{"compound": "Sc2Cu2SrBa3O6Te2", "space_group": "P4mm, No. 99", "method": "hybrid DFT (HSE06)", "calculated band gap [eV]": 2.22}
{"compound": "AuNb3", "space_group": "P4/mmm, No. 123", "method": "DFT (r2SCAN)", "bulk modulus [GPa]": 183}